{"compound": "rhombohedral gallium oxide (0001)/tungsten carbide (11-20)", "method": "r2SCAN+rVV10", "remark": "an idealized interface; this method failed its lab check", "reciprocal of the relaxed-ion interface capacitance per unit area [m²/F]": 0.1, "interface contribution to EOT (relaxed ions) [Å]": 0.1}
{"compound": "monoclinic alumina(100)/titanium aluminide (001)", "method": "r2SCAN+rVV10", "remark": "an idealized interface; this method failed its lab check", "reciprocal of the relaxed-ion interface capacitance per unit area [m²/F]": -0.3, "interface contribution to EOT (relaxed ions) [Å]": -0.1}